Calculated properties

CrB2O4 (P21/c), double counting: following, kelvin: 600 by PBEsol+DMFT at 600 K -> average long-lived magnetic moment of the Cr atoms from DMFT 3.9 μB
La2AlCrO6 (R-3), double counting: following, kelvin: 600 by PBEsol+DMFT at 600 K -> average long-lived magnetic moment of the Cr atoms from DMFT 2.9 μB
SrCrF4 (I4/mcm), double counting: following, kelvin: 600 by PBEsol+DMFT at 600 K -> average long-lived magnetic moment of the Cr atoms from DMFT 3.9 μB
sodium hexafluorochromate(III) (R3), double counting: following, kelvin: 600 by PBEsol+DMFT at 600 K -> average long-lived magnetic moment of the Cr atoms from DMFT 2.9 μB